## SiC (#186), stacking fault denoted (3,3) in Zhdanov's notation, lying in the (0001) plane, 4H polytype, Zhdanov notation read towards the Si face, fault repeat distance 55 Å
r²SCAN results
remark: not checked against measurements
computed band gap of the perfect crystal: 2.607 eV

## amorphous oxide with a metal composition of In:Ga:Zn = 1:3:2, O atom (bonded to 1 In and 2 Ga; to 1 In, 1 Ga and 1 Zn without the defect; 2.31 Å from the defect) at an O vacancy (charge +2; the missing O was bonded to 1 In and 2 Ga; nearest metals Ga at 2.2 Å, In at 2.6 Å, Ga at 3.0 Å, Zn at 3.4 Å and In at 3.5 Å)
r²SCAN results
remark: not checked against measurements; a learned potential made the glass; includes a lasting rearrangement of the glass; without the cell's charged background, about 0.2 eV higher per unit of positive charge; with the core hole its sign may differ
initial-state contribution to the O 1s binding energy shift from the average over O atoms in the defect-free film: 0.66 eV
initial-state contribution to the O 1s binding energy shift, referenced to the same atom with no defect present: 0.53 eV

## Be-substituted InP (F-43m, In-site dopant fraction 6.25%, dopant concentration 1.2×10²¹ cm⁻³), neutral dopants in a periodic supercell, undoped r2SCAN+rVV10 lattice parameters
r²SCAN results
remark: the same calculation in HSE06 missed its lab check
change in m_opt with SOC relative to without SOC (undoped host, RBA, matched hole density): 4 %

## amorphous HfO2 with 6.7 OH per nm², then modified (OH replaced by Cl: 0.8 per nm²), recoil ejection of Cl from the surface, outermost Cl atom with 1 Cl-Hf bond to the surface, recoil along the outward surface normal, 1.19 nm² cell, 0 K
r²SCAN results
remark: a learned potential made the glass
pre-recoil Cl–Hf bond distance between the kicked species and the surface: 2.50 angstrom
net Bader charge of the kicked chlorine atom prior to recoil: -0.72 e
average QTAIM charge of the Hf atoms directly bonded to it before the impulse: 2.61 e

## amorphous oxide with a metal composition of In:Ga:Zn = 1:1:2, O atom (bonded to 1 In, 1 Ga and 1 Zn; 3.30 Å from the defect) at interstitial H (charge +1; as a hydroxyl; nearest metals Zn at 2.3 Å, In at 2.5 Å, Zn at 2.6 Å, In at 2.7 Å and Zn at 3.2 Å)
LAK on r²SCAN geometries results
remark: such values missed their lab check; a learned potential made the glass
C_Q (e²qQ/h) of ¹⁷O: 4.06 MHz

## Ru(acac)2(CO) adsorbed on Ru(10-15), acac: acetylacetonate
RPBE//rev-vdW-DF2 results
remark: the same calculation in rev-vdW-DF2 missed its lab check
reaction energy to form it from solid ruthenium and gaseous CH4, H2O and H2: 13.14 eV

## TiN(001)/a-HfO2/a-SiO2/TiN(001) with 1.7 nm⁻² of excess O, Ti atom (bonded to 5 N at 1.98 to 2.12 Å; in the electrode's outer plane against the amorphous SiO2) in a stack
PBEsol ΔSCF on r²SCAN geometries results
remark: atoms' shifts narrowly missed their lab check; one small model of the interface
Ti 2p3/2 XPS peak position in binding energy (EF = 0, calibrated to one measured peak): 455.69 eV
Ti 2p chemical shift from the mean binding energy in the electrode interior: 0.12 eV
initial-state component of the titanium 2p chemical shift from the mean peak position inside the electrode: 0.12 eV
final-state term of ΔEB(Ti 2p) relative to the mean EB in the electrode interior: 0.00 eV

## methylated amorphous SiO2 (a model of SiOCH), with 2.8 Si-CH3 and 1.4 OH per nm², reaction O-H* + MoO2Cl2 → O-MoO2Cl* + HCl at a full inhibitor layer of acetylacetone (enol) (bound by Hacac + OH* → C5H7O2* + H2O; 0.7 per nm²), 1.45 nm² cell, gas at 10 Pa
transition-state theory on optB88-vdW//r²SCAN+rVV10 results
remark: not checked against measurements; one patch of a glass that a learned potential made; the slab may have a lower form; with estimated vibrations
log10(net TOF / s⁻¹) at 250 °C, without competing reactions: -13.5
log10(net TOF / s⁻¹) at 400 °C, without competing reactions: -10.6
log10(net TOF / s⁻¹) at 550 °C, without competing reactions: -8.6

## bare W(110) slab, C atom (in C2H5Zn; bonded to 3 H and C) of reacted ZnEt2 (split into C2H5Zn (on W) and C2H5 (on W)), θ = 0.88 nm⁻²
r²SCAN ΔSCF on r²SCAN+rVV10 geometries results
remark: not checked against measurements; other products may be lower
initial-state part of the C 1s shift (relative to C bonded to 3 H and C in gaseous ZnEt2, after adding the adsorbate-free surface's work function): 0.64 eV

## I-covered Cu(110) at a coverage of 8.4 I atoms/nm², starting from the clean surface, 0.72 nm² supercell
RPBE//r²SCAN+rVV10 results
remark: a rebuilt layer, which a real surface needn't reach; r2SCAN+rVV10 missed its lab check on level shifts
E_vac − EF: 4.92 eV
work function change relative to the unmodified surface: 0.62 eV

## stack of α-In2Se3-type In2S3 (fourfold side down), α-In2Se3-type In2S3 (fourfold side up) and α-In2Se3-type In2S3 (fourfold side up) (bottom to top) in AbBcA BaCcB CbAaC stacking, sites labeled bottom to top, uppercase for anions and lowercase for cations
optB86b-vdW results
remark: not checked against measurements; rough, as the gap is nearly or fully closed
vertical distance between the adjacent surface atomic planes of layers 1 and 2, counted from the bottom: 2.875 angstrom
vertical distance between the adjacent surface atomic planes of layers 2 and 3, counted from the bottom: 2.970 angstrom

## C2H2* dissociation to 2 CH* on Rh(111) pre-covered with 23.8 B atoms/nm², supercell area of 1.01 nm²
harmonic transition-state theory on RPBE//rev-vdW-DF2 results
remark: the layer has a lower arrangement that the search missed; the surface itself rearranges; counts from the reactant's rearranged layer; the top may be too high, as its layer is in a higher form than the reactant's
log10 of the fraction of gas-phase collisions with the surface that lead to reaction at 300 °C: 0.0

## TiC (#225), vacancy-mediated zinc diffusion, at a C lattice site with a paired C vacancy, rich limits bounded by the pure elements or by spontaneously forming vacancies, no competing compounds included
optB86b-vdW on r²SCAN geometries results
remark: the same calculation in r2SCAN missed its lab check; diffusion in real samples may be far faster
diffusion activation energy at the equilibrium vacancy concentration under Ti-rich conditions: 2.76 eV
diffusion activation energy at the equilibrium vacancy concentration under C-rich conditions: 3.62 eV

## wurtzite Al0.75Sc0.25N alloyed with Ga at 33.3% of the cation sites, relaxed lattice parameters and positions (zero stress), one Al20Ga16Sc12N48 SQS, no configurational averaging
r²SCAN+rVV10 results
lattice parameter a: 3.238 angstrom
c lattice parameter: 5.097 angstrom

## atomic H adsorbed on Hf/N-terminated HfN(100)
rev-vdW-DF2 results
remark: the program warned about an electronic state
adsorbate net charge from Bader charge analysis: -0.60 e
adsorbate-induced work function change, one adsorbate per 1.03 nm²: 0.42 eV
highest harmonic vibrational frequency of the adsorbate: 1489 cm^-1

## TiSi2 (#70), isolated 0.62 nm thick (010) slab, cell with a shortest and c longest, slab of 9 atomic planes ending in Si on both sides, each cut 0.72 Å above the next Ti plane, conduction along [100] at 300 K, resolved by projection onto spheres around the atoms
r²SCAN results
G_layer/G_total (ballistic, layer 1 from the top, Si): 4.0 %
G_layer/G_total (ballistic, layer 2 from the top, Ti): 29.7 %
G_layer/G_total (ballistic, layer 3 from the top, Si): 3.4 %
G_layer/G_total (ballistic, layer 4 from the top, Si): 2.7 %
G_layer/G_total (ballistic, layer 5 from the top, Ti): 20.3 %
G_layer/G_total (ballistic, layer 6 from the top, Si): 2.8 %